Simulation summary

When the (101) surface of Zr8Si in I4/mmm (ending in Zr2Si over 3 Zr) is calculated with r2SCAN, the work function is 3.61 eV.

We ran r2SCAN on the (010) surface of Pr(SO4)Cl in P21/c (ending in O (out of SO2) over Cl, SO (out of SO2), O, O, Pr, Pr, O, O and SO2) and found that its outer atoms move out from slab middle (O) is -0.01 Å.

We ran HSE06 on the Ni(VO)₂(PO₄)₂ (101̄) surface in P2₁/c (V termination above 2 O, from the bulk band edges) and found that its electron affinity is 3.66 eV.

We ran r2SCAN with HSE06 band edges on O on F's site in GaAlF6 in R-3 (in the growth that favours it most) and found that its formation energy with Fermi level at valence band top (charge +1) is 0.03 eV, its formation energy with Fermi level at valence band top (charge 0) is 1.98 eV and its formation energy with Fermi level at valence band top (charge -1) is 6.97 eV.

We ran r2SCAN on the L21 Co₂VAl (100) surface (half a layer of Co termination above VAl) and found that its surface energy is 3.30 J/m².

We ran r2SCAN on the neutral iron vacancy in Fe₃Al₂Si₄ in Cmcm (Fe-rich growth conditions, 4c site at fractional coordinates (0, 0.15, 0.25)) and found that its formation energy is 2.34 eV.

We ran r2SCAN+rVV10 with HSE06 band edges on hydrogen at an interstitial site in CaAcAgTe₃ in P2₁/m (at the defect's most favorable μ limit) (remark: further charges may be stable) and found that its formation energy with Fermi level in mid gap is 1.81 eV.

When the arsenic vacancy in cubic InAs in F4̄3m (at the defect's most favorable μ limit) is calculated with r2SCAN+rVV10 with HSE06 band edges, the formation energy with Fermi level in mid gap is 1.76 eV.

When the InGa₂Sb₃ (010) surface in Cc (InGaSb termination above Sb) is calculated with r2SCAN+rVV10, the surface energy is 0.63 J/m².

When Cl on O's site in Ni2Sc2O7 in Fd-3m (site 48f at 0.34 0.12 0.12, in equilibrium with the phases into which the crystal would decompose) is calculated with r2SCAN with HSE06 band edges (remark: further charges may be stable), the formation energy with Fermi level in mid gap is 2.94 eV.

When an isolated Si solute atom in Hf₃Te₂ in I4/mmm is calculated with r2SCAN+rVV10 (remark: it replaces Te; with a chemical potential of -1.77 eV for the replaced atom), the heat of solution from its element is 0.05 eV.

We ran r2SCAN on ZnCN2 in I-42d and found that its formation energy is -0.15 eV per atom.

When the tantalum vacancy in LaTa₃O₉ in Pnma (at (0, 0, 0) on Wyckoff site 4a, growth optimized to form this defect) is calculated with r2SCAN with HSE06 band edges, the formation energy with Fermi level at valence band top (charge +3) is 3.73 eV, the formation energy with Fermi level at valence band top (charge +2) is 4.28 eV, the formation energy with Fermi level at valence band top (charge 0) is 6.75 eV, the formation energy with Fermi level at valence band top (charge -1) is 8.26 eV, the formation energy with Fermi level at valence band top (charge -2) is 10.46 eV and the formation energy with Fermi level at valence band top (charge -3) is 12.47 eV.

We ran r2SCAN on the wolframite-type ScNbO₄ (011) surface in P2/c (O termination above Sc, from the bulk band edges) and found that its ionization energy is 6.33 eV.

We ran r2SCAN on the MgRh₂SnO₆ (101̄1) surface in R3 (half a layer of O termination above Mg, O and O) and found that its work function is 4.57 eV.

When the ScMoF₆ (110) surface in Fm3̄m (half a layer of F termination above ScMoF₂, from the bulk band edges) is calculated with r2SCAN+U, the electron affinity is 3.98 eV.

When substitutional manganese on the copper site in CuCdGaS₃ in Cm is calculated with r2SCAN with HSE06 band edges (remark: further charges may be stable), the unpaired electrons (charge +1) is 5.

When substitutional titanium on the tantalum site in KNaNdTaO₅ in P4/nmm is calculated with DD-RSH-CAM (remark: 4f levels left out), the transition level above valence band (+1/-1) is 2.52 eV and the transition level below conduction band (+1/-1) is 4.29 eV.

When Ce on Mg's site in MgSn2O5 in Cmcm (in the growth that favours it most) is calculated with r2SCAN with HSE06 band edges (remark: further charges may be stable), the formation energy with Fermi level at valence band top (charge +2) is -3.76 eV and the formation energy with Fermi level at valence band top (charge +1) is -0.98 eV.

When interstitial carbon (Cᵢ) diffusion in Al₂O₃ (corundum, q = +4) is calculated with r2SCAN (remark: r2SCAN's barrier changed by +0.65 eV from the smaller supercell to the larger, so it may not be converged in the cell's size; this method missed its lab check), the migration barrier (in all three dimensions) is 4.06 eV.

When the ZrSe₃ (110) surface in Cmcm (Se termination above Zr, from the bulk band edges) is calculated with r2SCAN+rVV10, the ionization energy is 5.22 eV.

When sulfur vacancy hopping in rock-salt MgS (ion charge: -2, path: the easiest) is calculated with r2SCAN on a learned potential's paths, the migration barrier is 1.79 eV.

We ran r2SCAN with HSE06 band edges on substitutional carbon on the nitrogen site in orthorhombic MgGeN₂ in Pna2₁ (at (0.1, 0.14, 0.41) on Wyckoff site 4a, growth optimized to form this defect) and found that its formation energy with Fermi level at valence band top (charge +3) is 2.15 eV, its formation energy with Fermi level at valence band top (charge +2) is 2.67 eV, its formation energy with Fermi level at valence band top (charge +1) is 2.06 eV, its formation energy with Fermi level at valence band top (charge 0) is 2.74 eV and its formation energy with Fermi level at valence band top (charge -1) is 4.74 eV.

When a pair made of the carbon vacancy and antisite silicon on the carbon sublattice in 4H-SiC is calculated with HSE06 (remark: Si_C–v_C can rearrange into a lower defect), the net spin moment (charge +2) is 0 μB, the net spin moment (charge +1) is 1 μB, the net spin moment (charge 0) is 0 μB and the net spin moment (charge -1) is 1 μB.